- wurtzite aluminum nitride (P6_3mc), S-Ge pair (SN–GeAl), charge +1, spin 1/2, about Cs symmetry, nucleus: Al with 4 N at 1.88 to 1.90 Å, 4.92 Å from the atom with the most spin, mean of 2 alike: r2SCAN on HSE06 geometries (remark: this charge is never the stable one; the isotropic part lacks core polarization) isotropic ²⁷Al hyperfine coupling a 17.2 MHz, axial ²⁷Al hyperfine coupling b (A∥ = a + 2b) 1.02 MHz